Calculated properties

- (100) surface of LiF, ligand transfer F* + BF2Cl → Cl* + BF3, which hands Cl to a top Li atom (originally bonded to 5 F), A = 1.18 nm² per surface cell: rev-vdW-DF2//r²SCAN+rVV10 (remark: r2SCAN+rVV10 missed its lab check on barriers; a lower path may exist; the product has a lower form; the saddle may be that of another motion) maximum energy climb along the path through desorption, from any state to a later one 1.99 eV
- WSi2 [I4/mmm], suspended (110)-oriented film, 1.14 nm in thickness,, 5 atomic layers thick, top surface covered by an ordered chlorine overlayer at 5.6 atoms nm⁻²: PBEsol + non-self-consistent spin-orbit coupling on rescaled r²SCAN geometries electronic density of states D(E_F) per atom of the conducting material 0.547 states/(eV atom)
- gas-phase activation of HI by Rh(Me-amd)(CO)2 to give the oxidative addition product RhH(Me-amd)I(CO)2, Me-amd: N,N'-dimethylacetamidinate: ωB97M-V//ωB97X-D3(BJ) (remark: this method missed its lab check on activation energies) H(TS) − H(separated reactants) at 298 K on the singlet (S = 0) surface 13.9 kJ mol⁻¹
- diamond(111), with one H on each top C atom, band of the symmetric N-C stretch of CH3 bonded to N (mixed with the motion of the slab's own bonds; 4 modes per cell) at the reacting site after the step C-H* + Hf(NMe2)4 → C-Hf(NMe2)3* + HNMe2, 0.9 nm² cell: PBEsol (remark: the product may have lower forms) mean internuclear distance r of the bonds taking part in the stretch 1.444 Å
- [1-100](22-43) STGB of hcp Zr: r²SCAN (remark: not checked against measurements; r2SCAN puts another bulk phase lower; may depend on the cell's size; the boundary is a wide layer) W_sep referenced to bulk-cut surfaces after relaxation 3.10 J/m2
- 4H-SiC (space group P6₃mc) in which Mg replaces 2.78% of the Si atoms (1.3×10²¹ cm⁻³), neutral impurity under periodic boundary conditions, cubic-like (k) site surrounded by 4 C, site-symmetry group 3m, cell held at the undoped r2SCAN lattice, without spin-orbit coupling: LAK on r²SCAN geometries (remark: not checked against measurements; another form is close in energy, and other methods may prefer it; one dopant per cell can't show mixed charge states) number of free carriers per dopant atom in the host bands 0.00
- a 2-atom Bi cluster on Ir(111), lowest form found, unreacted with the surface: RPBE (remark: the same calculation in r2SCAN+rVV10 missed its lab check) energy gain per atom on clustering of isolated adatoms (positive if clustering is favorable) -0.05 eV, ΔE for detaching one adatom to infinite separation on the surface -0.10 eV, binding energy per atom relative to free atoms (positive = bound) 3.59 eV
- gaseous SnMe3Ph, name: trimethyl(phenyl)tin: binary-encounter-Bethe (BEB) theory on G0W0 levels//ωB97X-D3(BJ) (remark: not checked against measurements) total electron-impact ionization cross section at 70 eV 28.4 Å², total electron-impact ionization cross section at 100 eV 27.2 Å², total electron-impact ionization cross section at 200 eV 21.0 Å², total electron-impact ionization cross section at 500 eV 12.0 Å², total electron-impact ionization cross section at 1000 eV 7.23 Å²
- Zn2SiO4 (amorphous), reaction Zn-O + H2 → Zn-H + H-O of one molecule with one Zn-O bond, low-product bond of 2.01 Å, the attacked Zn in 5-fold O coordination, the leaving O linked to 1 Si and 2 Zn at 95° and 140° to the bond: transition-state theory on r²SCAN+rVV10 (remark: not checked against measurements; a learned potential made the glass; other bonds change too; may be several orders of magnitude too high; the search is unsure in glasses with a metal; reducing the cations instead may be far more favourable; no tunnelling or back reaction) log10(k/s⁻¹) at 25 °C, with the molecule already next to the bond -7.3, base-10 logarithm of the per-bond reaction rate in s⁻¹ under equilibrium with the gas phase (p = 1 bar, T = 25 °C) -11.6
- 1L CuAlP2S6 (CuInP2S6 prototype), antipolar, alternating rows of cells oppositely polarized, at the polar structure's cell: PBEsol (remark: not checked against measurements) energy relative to the polar phase -85.1 meV per 10-atom cell
- RhSi [Pnma], migration of the Si vacancy, host-atom diffusion, axes chosen so that c > a > b: r²SCAN defect-induced volume change upon relaxation, lowest-energy state -4.1 Å^3, saddle-point relaxation volume -2.7 Å^3
- wurtzite ZnO [P63mc], Ag on Zn's site next to Na on Zn's site, charge -1, spin 1/2, about Cs symmetry, nucleus: Zn with 4 O at 1.92 to 1.97 Å, 3.27 Å from the atom with the most spin, mean of 2 alike: DD-PBE0 on HSE06 geometries (remark: sensitive to the k-mesh; the isotropic part lacks core polarization) isotropic hyperfine coupling constant of ⁶⁷Zn -7.02 MHz, axial component (A∥ − A_iso)/2 of the ⁶⁷Zn hyperfine tensor -0.73 MHz
- HCHO* → HCO* + H* step on the (0001) facet of Ru precovered with 0.6 p-cymene per nm², 1.59 nm² cell, cymene: p-cymene: RPBE//rev-vdW-DF2 (remark: the clean surface's cell may differ in width) TS energy shift, covered minus clean surface, gas-referenced 0.04 eV
- bare Ni(111), ordered monolayer of the thiol C11H22S (R-SH → RS* + ½ H2, R = undec-10-enyl), 3.85 molecules per nm², 1 per cell: optB88-vdW on rev-vdW-DF2 geometries (remark: not checked against measurements; noisy by about 0.05 eV) bare-substrate work function 5.39 eV
- a shorted capacitor of polar (Pca21) Hf0.5Zr0.5O2 (001) between Ta-ended TaN(111) electrodes, 8 cation planes thick, ordered alloy, rock-salt TaN strained to fit the film, abrupt single-domain model, polarization counted from cubic fluorite, with 1/2 N added for each outermost cation at its top interface: LDA on r²SCAN+rVV10 geometries (remark: not checked against measurements; an electrode reconstructed; such voltages were far off in lab checks, mostly with the wrong sign) internal bias voltage at zero displacement field (top minus bottom electron barrier height) -0.40 V
- zinc-blende GaP [F-43m], Cd on Ga's site next to a vacancy of P, charge +1, spin 1/2, about Cs symmetry, nucleus: Cd with 3 P at 2.49 Å, part of the defect, 3.96 Å from the atom with the most spin: DD-PBE0 on HSE06 geometries (remark: this charge is never the stable one) local spin population from Voronoi analysis 0.126 electrons